Computed values

Within PBEsol, SrMgNI (space group P-6m2, hexagonal) is found to have a harmonic average of the effective mass of holes over crystal directions of 0.447 m₀, a GH of 23.78 GPa, a modulus of elasticity (Hill average) of 62.57 GPa, an elastic stiffness c11 of 101.0 GPa and an elastic stiffness c12 of 48.64 GPa.

Within MACE-MPA-0 (machine-learned potential), Mg3SSe2 (space group P3m1, trigonal) is found to have an elastic stiffness c44 of 17.10 GPa, a VRH Poisson's ratio of 0.340, a longitudinal wave velocity of the polycrystalline aggregate of 5.062 km s⁻¹, a vt (polycrystal) of 2.491 km s⁻¹ and an elastic-constant Debye temperature TD of 281.7 K.

RhRu2Al3 (space group P4/mmm, tetragonal) was studied in PBEsol, where its E_form equals -0.81 eV/atom.

Within r2SCAN+rVV10, YNi2Ga4 (space group I4/mmm, tetragonal) is found to have an E_form of -0.36 eV/atom.